Calculated properties

| Compound | Symmetry | System | Functional | Remark | Result |
|---|---|---|---|---|---|
| zinc-blende InP | F-43m | C on P's site next to a vacancy of P, charge 0, C1 symmetry | HSE06 at r2SCAN's lattice | - | average C–In bond length (3 bonds of the defect C, 64-site supercell, single k-point) 2.211 Å |
| Ru substituting for Si at the (114)[1-10] symmetric tilt grain boundary in C11b WSi2 | - | substituting for Si 1.7 Å from the boundary plane, one solute atom per 0.82 nm² | DFT-r2SCAN | not checked against measurements | segregation energy relative to a substitutional site in bulk WSi2 (negative = favorable segregation) -2.38 eV |
| a-ZrO2/a-Al2O3 stack | - | O atom (bonded to 3 Al at 1.75 to 1.87 Å; 3.7 Å from the defect's centre; 1.7 Å into the amorphous Al2O3 from the interface) at an O vacancy (charge 0; 3.0 Å into the amorphous Al2O3 from the interface) in a stack | DFT-HSE06 | one small model of the interface | ground-state intrinsic atomic orbital (IAO) charge on the oxygen atom -0.91 e |
| regular Al-O bond near the interface of an amorphous Al2O3 film on monolayer WSe2 | - | 1.8 Å into the amorphous Al2O3 from interface 1, total charge 0, reaction: among the atoms of Al-O + HF, a step that breaks Al-O and O-H and forms Al-F and O-H | r2SCAN+rVV10 | one path at one site in one model; a more direct path may be much lower; may include a change elsewhere in the stack; the top is that of the reactants' approach, before the bond breaks; not checked against measurements | apparent activation energy relative to the separated neutral site and gas-phase HF -0.82 eV |
| galena (PbS) | Fm-3m | Ge on Pb's site | r2SCAN+rVV10 | - | QTAIM charge of the Ge atom with the defect in the 0 charge state 0.88 e |
| near-interface O vacancy in GeO2/Ge(001) | - | 2.1 Å into the amorphous GeO2 from interface 1, total charge 0, reaction: Ge-Ge + HF → Ge-F + H-Ge | HISS + transition-state theory with a kT/h prefactor | one path at one site in one model; the reactants have a lower arrangement; not checked against measurements | log10 of the ZPE-corrected forward rate constant in s⁻¹ at 125 °C -14.9; log10 of the ZPE-corrected forward rate constant in s⁻¹ at 400 °C -3.3 |
| tetragonal perovskite barium titanate | - | Ir incorporated on the Ti sublattice (Ir_Ti), chemical potentials referenced to the elemental phases | DFT-HSE06 | the perfect host is probably unstable at 0 K; a hybrid suits this metal reservoir poorly; not checked against measurements | midgap formation energy 7.94 eV; favoured charge state with the Fermi energy at the middle of the band gap 0.00 e; formation energy in the +3 charge state with the Fermi level at the valence band maximum 4.74 eV; formation energy in the +2 charge state with the Fermi level at the valence band maximum 5.00 eV; formation energy in the +1 charge state with the Fermi level at the valence band maximum 6.29 eV; formation energy in the 0 charge state with the Fermi level at the valence band maximum 7.94 eV |
| the reaction Si2H6* → 2 SiH3* on Si-terminated Mo3Si(110) precovered with 17.7 F per nm² | - | 1.35 nm² cell | optB88-vdW//rev-vdW-DF2 | not checked against measurements; the surface itself rearranges; it may split as it lands; the layer rearranges into a higher form than its reference, and a lower one may exist | reaction energy with each species adsorbed separately 2.78 eV |
| interstitial H near the interface of Hf0.5Zr0.5O2/SiO2 on Si(001) | - | 1.7 Å into the amorphous SiO2 from interface 2, the first interface of SiO2 with Hf0.5Zr0.5O2, bonded to 1 O at charge +1, bonded to 2 Hf at charge -1 | DFT-HSE06 | one site in one model; its depth differs with its charge; this method missed its lab check | effective electron correlation energy, U_eff, of the defect in charge state 0 -4.54 eV |
| zinc oxide | - | C incorporated on the O sublattice (C_O), total magnetic moment 1 μB for q = +3 and 0 μB for q = +2, metastable configuration at q = +3 | DD-r2SCAN | one charge is never the lowest (negative U) | ε(3+/2+) − E_v 1.47 eV; E_c − ε(3+/2+) 1.88 eV |
| Pca2_1 ZrO2 (011) slab in vacuum (10 cation layers) | - | bulk P ∥ c, clean slab | LDA on r2SCAN+rVV10 geometries | not checked against measurements | relative energy of the parent bulk polymorph, referenced to bulk monoclinic P21/c 40.1 meV per cation |
| S adsorbed on clean Mo(211), coverage 4.1 nm⁻² | - | lateral cell area of 0.97 nm² | rev-vdW-DF2//r2SCAN+rVV10 | r2SCAN+rVV10 missed its lab check on level shifts; r2SCAN+rVV10's magnetism here may be an artefact | φ 4.46 eV; modification-induced work function change, ΔΦ 0.11 eV |
| monoclinic hafnium oxide | - | In–Cu defect pair (In_Hf–Cu_i), charge +1, spin 1/2, about C1 symmetry, nucleus: O with 1 Cu at 1.91 Å, 2 Hf at 2.09 to 2.18 Å and 1 In at 2.24 Å, 1.91 Å from the atom with the most spin | DD-PBE0 on HSE06 geometries | - | ¹⁷O hyperfine coupling (A_xx + A_yy + A_zz)/3 -41.7 MHz; ¹⁷O anisotropic HFCC A_aniso (A∥ = A_iso + 2A_aniso) -15.6 MHz; ¹⁷O quadrupole coupling constant -3.19 MHz; N↑ − N↓ in the atom's Voronoi cell 0.087 electrons |
| rutile germanium dioxide | - | Cu incorporated on the Ge sublattice (Cu_Ge), charge -2, spin 1/2, about C2h symmetry, nucleus: O with 2 Ge at 1.80 to 1.81 Å and 1 Cu at 2.00 Å, 2.0 Å from the atom with the most spin, mean of 2 alike | DD-PBE0 on HSE06 geometries | the sign means little, as η is near 1 | ¹⁷O quadrupole coupling constant -7.19 MHz |
| the gas-phase dissociative ionization e⁻ + SeH(NiPr2) → SeH⁺ + NiPr2 + 2 e⁻ | - | - | r2SCAN-D4//ωB97X-D3(BJ) | not checked against measurements | thermochemical threshold E_th(0 K) 11.53 eV |
| titanium monosilicide | Pnma | B–vacancy defect pair (B_i–V_Ti) | RPBE + defect scattering theory | not checked against measurements; only the initial slope, as a whole at.% may add far less; only metastable, as the same atoms are lower as a pair | direction-averaged residual resistivity per atomic percent in the dilute limit 58.0 μΩ cm per at.% |